Relaxed structures from a DFT study of interstitial N in Bi3SbTe6 (R-3m)

They can include metastable forms and reference structures, such as a clean host or a free molecule. Learned potentials proposed many of the starting structures, and made any amorphous part.

A periodic cell (Bi18NSb6Te36, charge -1), relaxed in r2SCAN+rVV10 with forces of up to 0.19 eV/Å left:
61
Lattice="-4.3691 -2.5225 -10.4233 8.7383 5.045 -10.4233 0 -15.1351 0" pbc="T T T"
Te 4.369 -5.043 -20.828
Sb 4.333 -7.59 -18.813
Bi 4.441 -0.001 -18.749
Te 2.159 -13.867 -17.126
Te 4.418 -10.045 -17.122
Te 2.223 -6.36 -17.1
Te 4.34 -2.541 -17.027
Te 6.648 -8.867 -14.264
Te 0.02 -5.016 -14.288
Te 4.376 -12.572 -14.186
Te 2.276 -8.823 -14.234
Te 4.432 -5.09 -14.246
Te 2.144 -1.052 -14.248
Te 0.004 -12.691 -14.119
Te 6.586 -1.202 -14.147
Bi -0.056 -7.603 -12.596
Sb 4.55 -7.614 -12.566
Bi 2.232 -3.615 -12.605
Bi 2.214 -11.322 -12.454
Bi -2.122 -3.8 -12.457
Bi 6.586 -3.778 -12.48
Bi -2.158 -11.361 -12.43
Bi 6.556 -11.347 -12.41
Sb 0.019 -0.005 -12.374
Bi 4.398 0.037 -12.427
Te 2.271 -6.278 -11.01
Te 6.531 -6.31 -10.451
Te -2.16 -13.884 -10.423
Te 2.193 -13.858 -10.388
Te 0.022 -10.023 -10.404
Te 4.354 -10.007 -10.412
Te -2.113 -6.333 -10.439
Te 0.083 -2.574 -10.428
Te 4.366 -2.555 -10.44
Te -4.332 -2.535 -10.391
Te 6.58 1.272 -10.42
N 2.09 -6.303 -8.95
Bi 0.017 -12.604 -8.376
Sb 4.365 -12.569 -8.402
Bi -2.235 -8.851 -8.386
Bi 6.565 -8.829 -8.413
Bi 2.193 -1.257 -8.405
Bi 6.535 -1.283 -8.379
Sb 0.294 -5.253 -8.254
Bi 4.158 -5.191 -8.281
Bi -2.13 -1.33 -8.341
Bi 2.146 -8.652 -8.237
Te -2.256 -11.404 -6.678
Te 2.248 -11.389 -6.651
Te 4.383 0.115 -6.703
Te -2.161 -3.8 -6.587
Te 0.051 -0.003 -6.632
Te -0.085 -7.582 -6.487
Te 4.427 -7.608 -6.491
Te 2.173 -3.752 -6.51
Te 0.038 -10.123 -3.779
Te 2.035 -6.333 -3.824
Te -0.004 -2.579 -3.696
Te 2.29 1.279 -3.707
Bi 0.039 -12.617 -2.011
Sb 0.038 -5.021 -1.977

A periodic cell (Bi18NSb6Te36, charge -3), relaxed in r2SCAN+rVV10 with forces of up to 0.11 eV/Å left:
61
Lattice="-4.3691 -2.5225 -10.4233 8.7383 5.045 -10.4233 0 -15.1351 0" pbc="T T T"
Sb 4.359 -7.455 -18.914
Bi 2.499 -11.59 -18.505
Bi 4.32 0.393 -18.504
N 4.333 2.502 -17.785
Te 4.36 -9.638 -17.052
Te 2.261 -6.296 -17.142
Te 1.745 -14.126 -16.969
Te 4.35 -2.524 -16.985
Te 4.32 -12.639 -14.263
Te 6.528 -8.788 -14.25
Te 0.076 -5.072 -14.279
Te 4.372 -5.145 -14.159
Te -0.03 -12.651 -14.139
Te 2.214 -8.806 -14.133
Te 2.137 -1.266 -14.137
Te 6.591 -1.245 -14.136
Bi -2.152 -3.758 -12.558
Bi 6.556 -11.348 -12.549
Sb 4.399 -7.582 -12.468
Sb -0.004 -0.001 -12.465
Bi -2.186 -11.375 -12.415
Bi 2.246 -11.33 -12.403
Bi -0.048 -7.526 -12.424
Bi 2.161 -3.771 -12.413
Bi 6.563 -3.844 -12.426
Bi 4.42 0.042 -12.403
Te -2.21 -13.902 -10.461
Te 2.282 -6.371 -10.473
Te 6.625 -6.358 -10.464
Te -2.194 -6.218 -10.463
Te -0.041 -2.53 -10.46
Te 2.106 1.216 -10.456
Te -0.012 -10.072 -10.414
Te 4.434 -10.13 -10.425
Te 4.377 -2.542 -10.416
Te 6.552 1.339 -10.423
Sb 0.092 -5.111 -8.488
Bi -0.087 -12.682 -8.39
Bi 2.27 -8.853 -8.372
Bi -2.232 -8.721 -8.392
Bi 4.438 -5.141 -8.391
Bi 2.08 -1.303 -8.391
Bi 6.577 -1.175 -8.372
Sb 4.238 2.445 -8.435
Bi -2.588 -1.494 -8.148
Te 2.151 -11.392 -6.699
Te -2.249 -11.296 -6.729
Te 0.049 -7.507 -6.717
Te 2.199 -3.867 -6.729
Te 4.317 -0.01 -6.698
Te 4.359 -7.583 -6.559
Te -1.797 -4.015 -6.629
Te -0.017 -0.01 -6.596
Te 0.014 -10.005 -3.856
Te 0.022 -2.562 -3.825
Te 2.287 1.318 -3.843
Te 2.1 -6.247 -3.736
Bi 0.039 -12.595 -2.137
Sb 0.003 -5.008 -2.045
Te 0.039 -15.111 -0.302
Te -0.007 -7.447 -0.053

A periodic cell (Bi18NSb6Te36, atomic moments summing to 0.6 μB), relaxed in r2SCAN+rVV10 with forces of up to 0.18 eV/Å left:
61
Lattice="-4.3691 -2.5225 -10.4233 8.7383 5.045 -10.4233 0 -15.1351 0" pbc="T T T"
Te 4.369 -5.044 -20.822
Sb 4.339 -7.591 -18.806
Bi 4.427 -0.001 -18.761
Te 2.161 -13.86 -17.123
Te 4.415 -10.047 -17.125
Te 2.213 -6.352 -17.09
Te 4.348 -2.535 -17.012
Te 4.448 -5.082 -14.261
Te 0.019 -5.027 -14.287
Te 2.143 -1.069 -14.252
Te 4.384 -12.575 -14.198
Te 6.646 -8.866 -14.245
Te 2.29 -8.826 -14.223
Te 0.004 -12.706 -14.114
Te 6.601 -1.186 -14.141
Bi -0.074 -7.628 -12.607
Sb 4.58 -7.614 -12.576
Bi 2.245 -3.648 -12.608
Bi 2.212 -11.32 -12.453
Bi -2.12 -3.8 -12.459
Bi 6.597 -3.782 -12.493
Bi -2.17 -11.364 -12.428
Sb 0.029 -0.015 -12.393
Bi 4.385 0.038 -12.435
Bi 6.558 3.771 -12.4
Te 2.256 -6.332 -11.015
Te 6.525 -6.301 -10.455
Te -2.162 -13.884 -10.406
Te 2.192 -13.863 -10.388
Te 0.016 -10.036 -10.41
Te 4.366 -10 -10.432
Te -2.091 -6.338 -10.42
Te 0.098 -2.629 -10.41
Te 4.365 -2.558 -10.439
Te -4.331 -2.536 -10.393
Te 6.585 1.262 -10.432
N 2.047 -6.241 -8.985
Bi 0.022 -12.604 -8.361
Sb 4.375 -12.566 -8.4
Bi -2.229 -8.856 -8.369
Bi 6.559 -8.82 -8.418
Bi -2.13 -1.314 -8.355
Bi 6.542 -1.282 -8.36
Bi 2.208 -1.237 -8.409
Bi 4.16 -5.14 -8.263
Bi 2.137 -8.628 -8.244
Sb 0.239 -5.212 -8.248
Te -2.258 -11.416 -6.667
Te 2.259 -11.358 -6.665
Te 4.385 0.122 -6.691
Te -2.146 -3.803 -6.6
Te 0.048 -0.004 -6.622
Te -0.083 -7.576 -6.482
Te 4.414 -7.595 -6.507
Te 2.151 -3.738 -6.512
Te 0.041 -10.135 -3.791
Te 2.025 -6.354 -3.833
Te -0.002 -2.591 -3.691
Te 2.28 1.278 -3.713
Bi 0.05 -12.615 -1.992
Sb 0.035 -5.028 -1.973

A periodic cell (Bi18NSb6Te36, charge +2, atomic moments summing to 0.6 μB), relaxed in r2SCAN+rVV10 with forces of up to 0.31 eV/Å left:
61
Lattice="-4.3691 -2.5225 -10.4233 8.7383 5.045 -10.4233 0 -15.1351 0" pbc="T T T"
Bi 4.415 -0.128 -18.96
Sb 4.344 -7.562 -18.751
N 4.387 -2.597 -18.076
Te 2.272 -6.246 -17.153
Te 4.387 -10.03 -17.091
Te 2.197 1.168 -17.112
Te 4.168 -2.608 -16.051
Te 4.39 -12.595 -14.306
Te 4.389 -5.086 -14.267
Te 0.04 -5.015 -14.279
Te 0.014 -12.699 -14.218
Te 2.301 -8.795 -14.215
Te 6.501 -8.777 -14.212
Te 6.666 -1.195 -14.175
Te 2.052 -1.15 -14.145
Bi -2.131 -11.324 -12.58
Bi 0.071 -7.558 -12.561
Bi -2.149 -3.746 -12.553
Bi 6.608 3.794 -12.588
Bi 2.211 -11.37 -12.547
Bi 6.591 -3.774 -12.498
Bi 2.189 -3.747 -12.478
Bi 4.385 0.046 -12.485
Sb -0.084 -15.054 -12.297
Sb 4.401 -7.702 -12.324
Te 4.381 -10.052 -10.499
Te -2.121 -6.284 -10.502
Te 2.229 -6.287 -10.468
Te 4.45 -2.468 -10.466
Te 6.55 1.301 -10.526
Te -2.187 -13.87 -10.439
Te 2.19 -13.826 -10.437
Te -0.033 -10.049 -10.432
Te 6.586 -6.332 -10.436
Te -4.349 -2.607 -10.399
Te 0.03 -2.493 -10.445
Bi 6.771 -1.162 -8.565
Bi -2.296 -8.747 -8.513
Bi -0.017 -12.597 -8.385
Bi 2.174 -8.805 -8.41
Bi 6.567 -8.849 -8.368
Sb 0.022 -5.045 -8.398
Bi 4.396 -5.042 -8.43
Bi -2.171 -1.271 -8.393
Bi 2.199 -1.243 -8.412
Sb 4.381 2.488 -8.301
Te 2.249 -11.356 -6.683
Te -2.26 -11.311 -6.704
Te -0.064 -7.497 -6.729
Te 4.377 -7.536 -6.656
Te -2.14 -3.882 -6.727
Te 2.157 -3.804 -6.706
Te 4.475 0.057 -6.72
Te 0.031 -0.003 -6.642
Te 0.027 -10.092 -3.869
Te 2.273 -13.804 -3.768
Te 2.154 -6.253 -3.82
Te 0.044 -2.59 -3.828
Bi 0.009 -12.57 -2.117
Sb 0.082 -5.005 -2.038
Te 0.025 -7.606 -0.109

A periodic cell (Bi18NSb6Te36, charge +1), relaxed in r2SCAN+rVV10 with forces of up to 0.15 eV/Å left:
61
Lattice="-4.3691 -2.5225 -10.4233 8.7383 5.045 -10.4233 0 -15.1351 0" pbc="T T T"
Sb 4.336 -7.577 -18.821
Bi 4.362 -0.031 -18.808
Te 4.372 -10.018 -17.097
Te 2.19 -6.354 -17.094
Te 2.167 1.232 -17.08
Te 4.361 -2.53 -17.027
Te -0.008 -5.002 -14.263
Te -0.008 -12.691 -14.162
Te 4.385 -12.595 -14.194
Te 2.236 -8.807 -14.224
Te 6.555 -8.838 -14.222
Te 4.36 -5.116 -14.223
Te 2.135 -1.205 -14.164
Te 6.585 -1.222 -14.22
Bi -0.008 -7.57 -12.573
Bi -2.203 -11.354 -12.463
Bi 2.188 -11.349 -12.451
Sb 4.394 -7.59 -12.528
Bi 2.221 -3.791 -12.474
Bi 6.542 -3.778 -12.486
Bi 4.369 0.021 -12.472
Sb 0.026 -15.107 -12.426
Bi 6.569 -11.315 -12.426
Bi -2.12 -3.751 -12.409
Te 2.307 -6.381 -10.55
Te -0.019 -10.05 -10.468
Te -2.252 -6.359 -10.484
Te 8.698 -2.534 -10.457
Te -4.354 -17.629 -10.391
Te -2.208 -13.825 -10.423
Te 2.201 -13.829 -10.417
Te 4.386 -10.08 -10.436
Te 6.465 -6.274 -10.366
Te 0.031 -2.562 -10.371
Te 4.343 -2.502 -10.413
Te 6.613 1.295 -10.339
Sb 0.035 -5.314 -8.729
Bi -0.008 -12.58 -8.411
Bi -2.227 -8.906 -8.374
Bi 2.196 -8.902 -8.376
Bi 6.536 -8.841 -8.37
Bi 4.359 -5.092 -8.408
Bi 6.542 -1.27 -8.369
Sb 4.38 2.523 -8.396
Bi -2.161 -16.334 -8.347
Bi 2.151 -1.2 -8.328
N -0.05 -4.237 -6.93
Te -0.012 -7.609 -6.769
Te -2.263 -11.408 -6.657
Te 2.249 -11.391 -6.655
Te 4.383 0.088 -6.655
Te 0.009 -15.032 -6.612
Te 4.34 -7.568 -6.619
Te -1.926 -3.559 -6.387
Te 1.852 -3.569 -6.391
Te -0.02 -10.082 -3.813
Te 2.089 -6.287 -3.804
Te 2.258 -13.821 -3.734
Te 0.033 -2.539 -3.665
Bi 0.034 -12.598 -2.074
Sb 0.008 -5.08 -2.056

A periodic cell (Bi18NSb6Te36, charge -1), relaxed in r2SCAN+rVV10 with forces of up to 0.14 eV/Å left:
61
Lattice="-4.3691 -2.5225 -10.4233 8.7383 5.045 -10.4233 0 -15.1351 0" pbc="T T T"
Te 4.368 -12.604 -20.83
Sb 4.366 -7.575 -18.835
Bi 4.313 -0.054 -18.781
Te 2.125 -13.87 -17.105
Te 4.382 -9.993 -17.104
Te 2.281 -6.383 -16.955
Te 4.319 -2.557 -17.017
Te 4.386 -12.436 -14.315
Te -0.099 -5.109 -14.297
Te 4.378 -5.137 -14.213
Te 2.116 -1.215 -14.217
Te 6.66 -1.202 -14.223
Te 0.027 -12.71 -14.113
Te 2.229 -8.817 -14.096
Te 6.486 -8.761 -14.115
Bi 2.109 -3.832 -12.567
Bi 6.712 -3.844 -12.592
Bi 4.401 0.175 -12.603
Bi -2.174 -11.37 -12.414
Bi 2.198 -11.368 -12.392
Bi 6.55 -11.333 -12.408
Bi 0.008 -7.558 -12.42
Sb 4.374 -7.535 -12.416
Bi -2.168 -3.783 -12.417
Sb 0.033 -0.016 -12.417
Te 4.424 -2.486 -11.007
Te -2.175 -13.889 -10.379
Te 0.007 -10.097 -10.405
Te 4.365 -10.08 -10.375
Te -2.195 -6.315 -10.384
Te 2.194 -6.247 -10.386
Te 6.52 -6.224 -10.393
Te 0.058 -2.555 -10.39
Te 8.695 -2.53 -10.428
Te 2.243 1.186 -10.392
Te 6.529 1.225 -10.432
N 4.286 -2.59 -8.959
Bi 0.028 -12.683 -8.356
Sb 4.363 -12.614 -8.416
Bi -2.259 -8.854 -8.354
Sb -0.065 -5.086 -8.382
Bi 2.204 -8.8 -8.33
Bi 6.509 -8.777 -8.348
Bi 6.306 -1.417 -8.268
Bi -2.141 -1.265 -8.333
Bi 4.306 -4.861 -8.241
Bi 2.322 -1.423 -8.24
Te -2.205 -11.412 -6.685
Te 2.277 -11.4 -6.681
Te -2.173 -3.83 -6.651
Te -0.032 -7.538 -6.649
Te -0.026 -15.143 -6.545
Te 4.351 -7.599 -6.54
Te 2.017 -3.891 -6.497
Te 4.36 0.112 -6.537
Te 0.158 -10.168 -3.895
Te 2.217 -13.842 -3.675
Te 2.139 -6.317 -3.708
Te -0.033 -2.559 -3.703
Bi -0.008 -12.591 -1.977
Sb 0.008 -5.04 -2.004

A periodic cell (Bi18NSb6Te36, charge -3), relaxed in r2SCAN+rVV10 with forces of up to 0.17 eV/Å left:
61
Lattice="-4.3691 -2.5225 -10.4233 8.7383 5.045 -10.4233 0 -15.1351 0" pbc="T T T"
Te 4.361 -5.04 -20.807
Te 4.378 2.527 -20.786
Sb 4.43 -7.579 -18.818
Bi 4.296 -0.03 -18.735
Te 4.35 -9.994 -17.086
Te 2.241 -6.304 -17.135
Te 4.383 -2.543 -17.018
Te 2.197 1.27 -17.001
Te -0.056 -12.592 -14.26
Te 2.174 -1.315 -14.253
Te 4.507 2.603 -14.342
Te 2.268 -8.657 -14.221
Te -0.017 -5.093 -14.157
Te 6.74 -1.276 -14.22
Te 6.482 -8.746 -14.104
Te 4.368 -5.082 -14.124
Sb 0.002 -15.131 -12.585
Bi 2.229 -11.257 -12.594
Bi 4.469 -0.007 -12.587
Bi 6.562 3.79 -12.471
Bi -2.189 -11.342 -12.447
Bi -0.001 -7.6 -12.391
Sb 4.387 -7.573 -12.351
Bi -2.144 -3.773 -12.384
Bi 2.192 -3.792 -12.447
Bi 6.521 -3.767 -12.389
Te 2.173 -13.875 -11.008
Te -2.111 -13.888 -10.401
Te 0.066 -10.204 -10.385
Te 4.356 -10.12 -10.439
Te -2.18 -6.324 -10.415
Te 2.185 -6.314 -10.383
Te 6.541 -6.294 -10.41
Te 0.023 -2.456 -10.401
Te 4.298 -2.408 -10.38
Te 6.523 1.265 -10.436
N 2.208 1.268 -8.911
Bi -2.148 -8.882 -8.392
Bi 2.184 -8.811 -8.377
Sb 0.021 -4.989 -8.392
Bi 4.339 -4.989 -8.389
Bi -2.214 -1.277 -8.362
Bi 6.57 -1.269 -8.375
Bi 6.491 -8.876 -8.31
Bi 0.186 -12.771 -8.206
Bi 2.14 -1.026 -8.201
Sb 4.022 2.32 -8.195
Te -2.277 -11.383 -6.653
Te 0.029 -7.524 -6.707
Te -2.113 -3.848 -6.665
Te 4.357 -7.55 -6.591
Te 2.109 -3.854 -6.647
Te 2.213 -11.327 -6.469
Te 4.405 0.013 -6.465
Te -0.123 -0.071 -6.407
Te 2.129 -13.904 -3.792
Te -0.052 -10.076 -3.732
Te 2.151 -6.289 -3.699
Te 0.033 -2.626 -3.678
Bi 0.031 -12.582 -1.96
Sb 0.002 -5.028 -1.929

A periodic cell (Bi18NSb6Te36, charge -1), relaxed in r2SCAN+rVV10 with forces of up to 0.17 eV/Å left:
61
Lattice="-4.3691 -2.5225 -10.4233 8.7383 5.045 -10.4233 0 -15.1351 0" pbc="T T T"
Sb 4.342 -7.61 -18.889
Bi 4.291 -0.012 -18.804
Te 4.325 -10.047 -17.127
Te 2.269 -6.392 -17.093
Te 2.004 1.141 -17.146
Te 4.419 -2.504 -17.006
Te 4.368 -12.593 -14.269
Te -0.06 -12.667 -14.231
Te 6.46 -8.781 -14.202
Te 2.208 -8.747 -14.2
Te 4.353 -5.011 -14.212
Te 2.161 -1.204 -14.155
Te 0.011 -5.106 -14.11
Te 6.604 -1.182 -14.149
Bi 2.173 -11.322 -12.578
Sb -0.038 -15.127 -12.526
Bi -2.233 -11.328 -12.454
Bi 6.534 -11.341 -12.453
Sb 4.377 -7.551 -12.458
Bi 6.528 -3.753 -12.486
Bi -0.026 -7.607 -12.373
Bi -2.157 -3.76 -12.439
Bi 2.217 -3.745 -12.41
Bi 4.361 0.062 -12.444
Te 2.034 -13.816 -10.592
Te 4.334 -9.946 -10.575
Te -2.208 -13.888 -10.458
Te -0.014 -10.119 -10.416
Te 8.711 -10.074 -10.418
Te -2.21 -6.302 -10.424
Te 2.179 -6.273 -10.405
Te 6.538 -6.304 -10.438
Te 0.019 -2.47 -10.409
Te 4.396 -2.468 -10.392
Te 8.716 -2.521 -10.401
Te 6.522 1.293 -10.402
Sb 4.144 -12.621 -8.55
Bi 6.47 -8.862 -8.404
Bi -2.218 -8.823 -8.401
Sb 0.004 -5.006 -8.371
Bi 4.29 -5.033 -8.364
Bi -2.185 -1.268 -8.376
Bi 2.304 -0.97 -8.411
Bi -0.084 -12.616 -8.325
Bi 2.125 -8.806 -8.344
Bi 6.565 -1.307 -8.185
N 3.723 0.665 -7.813
Te -2.298 -11.382 -6.672
Te 2.145 -11.334 -6.662
Te -0.027 -7.489 -6.666
Te -2.15 -3.802 -6.67
Te 2.075 -3.799 -6.714
Te -0.027 -15.119 -6.6
Te 4.329 -7.567 -6.606
Te 4.504 -0.34 -6.197
Te -0.037 -10.065 -3.814
Te 2.205 1.262 -3.829
Te 2.091 -6.256 -3.721
Te 0.008 -2.578 -3.738
Bi -0.019 -12.585 -2.075
Sb -0.01 -4.989 -1.978

A periodic cell (Bi18NSb6Te36, charge +1), relaxed in r2SCAN+rVV10 with forces of up to 0.16 eV/Å left:
61
Lattice="-4.3691 -2.5225 -10.4233 8.7383 5.045 -10.4233 0 -15.1351 0" pbc="T T T"
Sb 4.339 -7.538 -18.836
Bi 4.405 0.004 -18.824
Te 2.173 -13.82 -17.216
Te 4.348 -10.004 -17.114
Te 2.208 -6.311 -17.08
Te 4.326 -2.493 -17.045
Te 4.331 -12.613 -14.261
Te 4.349 -4.993 -14.294
Te 2.202 -8.833 -14.218
Te 6.482 -8.774 -14.25
Te -0.016 -5.111 -14.205
Te 2.069 -1.202 -14.187
Te 6.575 -1.191 -14.214
Te -0.047 -12.707 -14.148
Sb 4.382 -7.512 -12.582
Bi 2.198 -11.362 -12.477
Bi 6.546 -11.318 -12.538
Bi 2.172 -3.724 -12.542
Bi 6.527 -3.748 -12.52
Bi 4.348 0.041 -12.481
Sb -0.006 -15.122 -12.378
Bi -2.218 -11.396 -12.449
Bi -0.002 -7.636 -12.446
Bi -2.183 -3.842 -12.431
Te 4.405 -9.874 -10.64
Te 8.697 -10.107 -10.477
Te 6.517 -6.235 -10.476
Te -2.248 -13.884 -10.414
Te -0.036 -10.141 -10.403
Te -2.195 -6.363 -10.435
Te 2.158 -6.378 -10.36
Te -0.032 -2.585 -10.419
Te 4.327 -2.53 -10.428
Te 8.631 -2.473 -10.377
Te 2.168 1.242 -10.41
Te 6.508 1.295 -10.397
Sb 4.507 -12.359 -8.687
Bi 2.192 -8.778 -8.503
Bi -2.234 -8.847 -8.372
Bi 6.577 -8.739 -8.443
Sb -0.048 -5.094 -8.398
Bi 4.356 -5.053 -8.365
Bi -2.232 -1.299 -8.399
Bi -0.027 -12.706 -8.329
Bi 2.095 -1.35 -8.339
Bi 6.484 -1.248 -8.334
N 3.734 1.814 -6.99
Te -2.251 -11.389 -6.653
Te 0.02 -7.561 -6.7
Te 4.348 -7.595 -6.657
Te 2.091 -3.874 -6.655
Te -2.141 -3.83 -6.66
Te -0.1 -0.087 -6.605
Te 2.32 -11.894 -6.466
Te 4.065 -0.111 -6.32
Te -0.006 -10.099 -3.834
Te 2.1 -6.31 -3.757
Te -0.007 -2.596 -3.796
Te 2.199 1.236 -3.666
Sb 0.018 -5.044 -2.104
Bi -0.032 -12.579 -2.026

A periodic cell (Bi18NSb6Te36, charge +1), relaxed in r2SCAN+rVV10 with forces of up to 0.19 eV/Å left:
61
Lattice="-4.3691 -2.5225 -10.4233 8.7383 5.045 -10.4233 0 -15.1351 0" pbc="T T T"
Te 4.345 -5.036 -20.787
Sb 4.339 -7.607 -18.857
Bi 4.309 -0.006 -18.771
Te 4.311 -10.058 -17.1
Te 2.265 -6.385 -17.092
Te 1.956 1.084 -17.141
Te 4.479 -2.535 -16.997
Te 4.368 2.509 -14.279
Te -0.067 -12.648 -14.232
Te 2.206 -8.751 -14.207
Te 6.453 -8.801 -14.194
Te -0.016 -5.05 -14.198
Te 4.35 -5.077 -14.163
Te 2.172 -1.212 -14.184
Te 6.618 -1.209 -14.147
Sb -0.1 -15.116 -12.557
Bi 2.182 -11.307 -12.59
Bi 6.526 -11.353 -12.462
Bi -2.226 -11.336 -12.47
Sb 4.366 -7.551 -12.465
Bi -2.192 -3.773 -12.461
Bi 6.543 -3.775 -12.454
Bi -0.028 -7.589 -12.411
Bi 2.204 -3.751 -12.399
Bi 4.413 0.052 -12.441
Te 2.056 -13.818 -10.567
Te -2.207 -13.881 -10.478
Te 0.011 -10.097 -10.461
Te 4.31 -10.071 -10.475
Te 8.696 -10.089 -10.412
Te -2.19 -6.265 -10.407
Te 2.169 -6.27 -10.416
Te 6.525 -6.332 -10.412
Te -0.024 -2.461 -10.443
Te 4.37 -2.479 -10.408
Te 6.508 1.269 -10.397
Sb 4.087 -12.74 -8.551
Bi 2.163 -1.019 -8.517
Bi -2.234 -16.388 -8.361
Bi 6.452 -8.883 -8.377
Bi -2.163 -8.801 -8.413
Bi 2.151 -8.797 -8.366
Sb 0.013 -4.96 -8.397
Bi 4.316 -5.026 -8.373
Bi -0.119 -12.599 -8.339
Bi 6.644 -1.289 -8.196
N 3.733 0.49 -7.745
Te -2.295 -11.352 -6.67
Te 2.146 -11.352 -6.7
Te 0.016 -7.427 -6.682
Te -2.154 -3.791 -6.661
Te 2.144 -3.681 -6.695
Te -0.044 -15.108 -6.621
Te 4.327 -7.55 -6.607
Te 4.725 -0.061 -6.076
Te 2.183 -13.856 -3.814
Te -0.036 -10.066 -3.82
Te 2.092 -6.226 -3.734
Te -0.023 -2.588 -3.747
Bi -0.055 -12.581 -2.066
Sb -0.004 -5.001 -1.994

A periodic cell (Bi18NSb6Te36, charge +3), relaxed in r2SCAN+rVV10 with forces of up to 0.12 eV/Å left:
61
Lattice="-4.3691 -2.5225 -10.4233 8.7383 5.045 -10.4233 0 -15.1351 0" pbc="T T T"
Sb 4.333 -7.548 -18.796
Bi 4.425 -0.003 -18.815
Te 2.191 -13.812 -17.187
Te 4.341 -10.021 -17.07
Te 2.204 -6.329 -17.07
Te 4.325 -2.516 -17.019
Te 4.323 -12.625 -14.282
Te -0.023 -5.061 -14.256
Te 4.33 -5.036 -14.265
Te 2.223 -8.814 -14.2
Te 6.478 -8.777 -14.25
Te 2.059 -1.195 -14.172
Te 6.586 -1.191 -14.217
Te -0.062 -12.72 -14.14
Bi 6.55 -11.331 -12.585
Sb 4.387 -7.508 -12.554
Bi -2.22 -11.401 -12.468
Bi 2.171 -11.361 -12.496
Bi -0.011 -7.635 -12.455
Bi -2.196 -3.86 -12.455
Bi 6.519 -3.755 -12.517
Bi 2.143 -3.724 -12.536
Bi 4.353 0.017 -12.49
Sb 0.009 -15.111 -12.347
Te 4.373 -9.914 -10.577
Te 6.515 -6.241 -10.473
Te 8.697 5.02 -10.468
Te -2.268 -13.885 -10.4
Te -0.038 -10.126 -10.425
Te -2.193 -6.365 -10.428
Te 2.148 -6.371 -10.355
Te -0.06 -2.605 -10.424
Te 4.326 -2.533 -10.438
Te 8.63 -2.493 -10.36
Te 6.567 1.257 -10.433
Te 2.249 -13.835 -10.343
Sb 4.658 -12.363 -8.757
Bi 2.177 -8.743 -8.46
Bi -0.067 -12.73 -8.376
Bi -2.224 -8.851 -8.357
Bi 6.582 -8.732 -8.428
Sb -0.051 -5.099 -8.377
Bi 4.344 -5.042 -8.362
Bi -2.272 -1.312 -8.371
Bi 2.033 -1.348 -8.435
Bi 6.543 -1.295 -8.356
N 3.797 1.927 -6.989
Te -2.247 -11.409 -6.651
Te 0.005 -7.545 -6.672
Te 2.086 -3.839 -6.67
Te 4.353 -7.586 -6.642
Te -2.156 -3.841 -6.626
Te -0.108 -0.09 -6.639
Te 2.283 -11.889 -6.509
Te 3.999 -0.044 -6.429
Te -0.011 -10.104 -3.845
Te 2.104 -6.311 -3.774
Te -0.015 -2.612 -3.811
Te 2.258 1.274 -3.604
Sb 0.036 -5.066 -2.099
Bi -0.052 -12.575 -2.029

A periodic cell (Bi18NSb6Te36, atomic moments summing to 0.6 μB), relaxed in r2SCAN+rVV10 with forces of up to 0.18 eV/Å left:
61
Lattice="-4.3691 -2.5225 -10.4233 8.7383 5.045 -10.4233 0 -15.1351 0" pbc="T T T"
Te 4.389 -5.046 -20.794
Te 4.348 2.509 -20.794
Sb 4.395 -7.56 -18.78
Bi 4.31 -0.018 -18.728
Te 4.337 -10.02 -17.056
Te 2.269 -6.29 -17.104
Te 4.41 -2.551 -17.026
Te 2.125 1.228 -17.012
Te 4.436 -12.572 -14.324
Te -0.004 -12.672 -14.201
Te 2.258 -8.62 -14.232
Te 6.768 -1.303 -14.232
Te 2.133 -1.237 -14.2
Te 6.468 -8.758 -14.142
Te -0.007 -5.061 -14.143
Te 4.368 -5.073 -14.111
Bi 2.249 -11.202 -12.598
Sb -0.136 -0.079 -12.562
Bi 4.525 -0.018 -12.595
Bi 6.562 3.787 -12.489
Bi -2.154 -11.372 -12.433
Bi 0.003 -7.57 -12.39
Sb 4.372 -7.548 -12.383
Bi -2.176 -3.803 -12.4
Bi 6.551 -3.777 -12.388
Bi 2.184 -3.749 -12.433
Te 2.162 -13.881 -11.016
Te -2.136 -13.909 -10.399
Te 0.074 -10.165 -10.393
Te 4.349 -10.128 -10.447
Te -2.184 -6.312 -10.401
Te 2.194 -6.287 -10.371
Te 6.551 -6.303 -10.398
Te -0.005 -2.465 -10.4
Te 4.337 -2.418 -10.389
Te 6.511 1.262 -10.444
N 2.232 1.284 -8.971
Bi -2.155 -8.86 -8.363
Bi 2.209 -8.81 -8.401
Sb 0.018 -5.026 -8.355
Bi 4.357 -5.005 -8.363
Bi 6.584 -1.247 -8.398
Bi 6.51 -8.87 -8.306
Bi -2.23 -1.289 -8.343
Bi 0.152 -12.742 -8.225
Bi 2.147 -1.069 -8.225
Sb 4.063 2.345 -8.229
Te 0.054 -7.503 -6.679
Te -2.237 -11.392 -6.634
Te 4.364 -7.519 -6.609
Te -2.14 -3.845 -6.631
Te 2.123 -3.813 -6.631
Te 2.221 -11.321 -6.499
Te 4.41 0.017 -6.499
Te -0.091 -0.052 -6.426
Te 2.108 1.218 -3.822
Te -0.02 -10.086 -3.718
Te 2.157 -6.293 -3.688
Te 0.02 -2.634 -3.72
Bi -0.011 -12.595 -1.976
Sb 0.014 -5.051 -1.959
